Computed values

[r²SCAN] baddeleyite-type TaNO(001), 5.2 Å thick: mean distance to the closest neighbouring atom = 1.917 angstrom, slab thickness between the outermost nuclei = 4.523 angstrom, minimum interatomic distance = 1.897 angstrom
[r²SCAN] ZrOSe(100) in P4/nmm, 5.5 Å thick: mean distance to the closest neighbouring atom = 2.321 angstrom, slab thickness between the outermost nuclei = 4.904 angstrom, minimum interatomic distance = 2.027 angstrom
[PBE] Mn2SbBi in P-6m2, (11-20) surface, 4.2 Å film: mean distance to the closest neighbouring atom = 2.679 angstrom, slab thickness between the outermost nuclei = 2.974 angstrom, minimum interatomic distance = 2.653 angstrom
[PBEsol] TiGeSi(001) in C2/c, 6.5 Å thick: mean distance to the closest neighbouring atom = 2.567 angstrom, slab thickness between the outermost nuclei = 4.655 angstrom, minimum interatomic distance = 2.480 angstrom
[PBE] TiMoC(11-20) in P3m1, 7.5 Å thick: mean distance to the closest neighbouring atom = 2.055 angstrom, slab thickness between the outermost nuclei = 5.974 angstrom, minimum interatomic distance = 1.989 angstrom
[PBEsol] LaMn2Si2(101) in I4/mmm, 3.7 Å thick: mean distance to the closest neighbouring atom = 2.475 angstrom, slab thickness between the outermost nuclei = 2.793 angstrom, minimum interatomic distance = 2.325 angstrom
[PBEsol] barium zinc oxysulfide(100) in Cmcm, 7.8 Å thick: mean distance to the closest neighbouring atom = 2.211 angstrom, slab thickness between the outermost nuclei = 5.927 angstrom, minimum interatomic distance = 1.847 angstrom
[r²SCAN] BaSn5(11-20) in P6/mmm, 5.3 Å thick: mean distance to the closest neighbouring atom = 3.086 angstrom, slab thickness between the outermost nuclei = 2.668 angstrom, minimum interatomic distance = 2.951 angstrom
[r²SCAN] InGa2AlSb4(11-20) in R3m, 11.0 Å thick: mean distance to the closest neighbouring atom = 2.670 angstrom, slab thickness between the outermost nuclei = 9.843 angstrom, minimum interatomic distance = 2.624 angstrom
[PBE] InBP2 in R3m, (11-20) surface, 5.5 Å film: mean distance to the closest neighbouring atom = 2.088 angstrom, slab thickness between the outermost nuclei = 4.371 angstrom, minimum interatomic distance = 1.911 angstrom
[PBEsol] HfZr3(0001) in P6_3/mmc, 5.1 Å thick: mean distance to the closest neighbouring atom = 2.906 angstrom, slab thickness between the outermost nuclei = 2.337 angstrom, minimum interatomic distance = 2.906 angstrom
[LDA] CoNiSnSi in P4mm, (110) surface, 6.8 Å film: mean distance to the closest neighbouring atom = 2.314 angstrom, slab thickness between the outermost nuclei = 5.052 angstrom, minimum interatomic distance = 2.176 angstrom
[PBEsol] elemental iron(001) in Fm-3m, 20.5 Å thick (remark: doubtful): mean distance to the closest neighbouring atom = 2.380 angstrom, slab thickness between the outermost nuclei = 18.66 angstrom, minimum interatomic distance = 2.342 angstrom
[PBE] IrPtGe2(010) in Pmc2_1, 6.3 Å thick: mean distance to the closest neighbouring atom = 2.440 angstrom, slab thickness between the outermost nuclei = 4.751 angstrom, minimum interatomic distance = 2.430 angstrom
[PBE] beta-trilithium antimonide(110), 4.6 Å thick: mean distance to the closest neighbouring atom = 2.651 angstrom, slab thickness between the outermost nuclei = 2.551 angstrom, minimum interatomic distance = 2.613 angstrom
[PBE] ferroelectric orthorhombic hafnium(IV) oxide(100), 10.5 Å thick: mean distance to the closest neighbouring atom = 2.010 angstrom, slab thickness between the outermost nuclei = 10.25 angstrom, minimum interatomic distance = 1.965 angstrom
[LDA] MgZnF4(100) in Cmmm, 9.7 Å thick: mean distance to the closest neighbouring atom = 1.938 angstrom, slab thickness between the outermost nuclei = 8.962 angstrom, minimum interatomic distance = 1.880 angstrom
[PBE] Cd2Zn3S4Te(11-20) in R3m, 4.1 Å thick: mean distance to the closest neighbouring atom = 2.349 angstrom, slab thickness between the outermost nuclei = 3.324 angstrom, minimum interatomic distance = 2.263 angstrom
[PBEsol] pyrite-type palladium diantimonide(001), 6.5 Å thick: mean distance to the closest neighbouring atom = 2.568 angstrom, slab thickness between the outermost nuclei = 4.380 angstrom, minimum interatomic distance = 2.565 angstrom
[PBEsol] tetragonal lanthanum carbide(001), 13.1 Å thick: mean distance to the closest neighbouring atom = 1.710 angstrom, slab thickness between the outermost nuclei = 11.01 angstrom, minimum interatomic distance = 1.288 angstrom
[PBE+D3(BJ)] Sb2S2BrI in Pmn2_1, ultrathin sheet, 1 layer thick: mean distance to the closest neighbouring atom = 2.659 angstrom, out-of-plane distance between the outermost atoms = 6.891 angstrom, a-axis lattice constant = 4.008 angstrom, b = 9.916 angstrom
[PBE] BP in R-3m, (11-20) surface, 6.4 Å film: mean distance to the closest neighbouring atom = 1.805 angstrom, slab thickness between the outermost nuclei = 5.173 angstrom, minimum interatomic distance = 1.659 angstrom
[PBEsol] HfTiSi2(010) in Pmc2_1, 10.2 Å thick: mean distance to the closest neighbouring atom = 2.496 angstrom, slab thickness between the outermost nuclei = 9.257 angstrom, minimum interatomic distance = 2.372 angstrom
[PBE+D3(BJ)] niobium(IV) selenide in P6_3/mmc, ultrathin sheet, N = 2 layers: mean distance to the closest neighbouring atom = 2.596 angstrom, out-of-plane distance between the outermost atoms = 9.471 angstrom, average layer-to-layer distance = 6.097 angstrom